{"compound": "monoclinic Ga3SiCN3", "space_group": "Pm", "method": "HISS", "computed band gap by HISS [eV]": 2.26, "computed excess of the least direct gap over the band gap by HISS [eV]": 0.00}
{"compound": "LaGaOSe2", "space_group": "Pca21", "method": "HISS", "computed band gap by HISS [eV]": 2.93, "computed excess of the least direct gap over the band gap by HISS [eV]": 0.00}